* ScNiAs [F-43m], temperature: 300: Boltzmann equation in PET-MAD, on a structure that the potential relaxed and DFT didn't average κL at 300 K (MLIP, BTE) 10.25 W m-1 K-1, lattice thermal conductivity along the most conductive direction at 300 K from the Boltzmann transport equation with a machine-learned potential 10.25 W m-1 K-1, lowest principal lattice thermal conductivity (LTC) at 300 K from a phonon BTE calculation with a machine learning potential (MLP) 10.25 W m-1 K-1, ratio of maximum to minimum directional lattice thermal conductivity at 300 K from the Boltzmann transport equation with a machine learning interatomic potential 1.00, mean phonon thermal conductivity κph at 300 K for isotopically pure material (Boltzmann transport, machine-learned force field) 10.50 W m-1 K-1, average phonon broadening relative to mode frequency at 300 K from the BTE with a machine-learning force field 0.77 %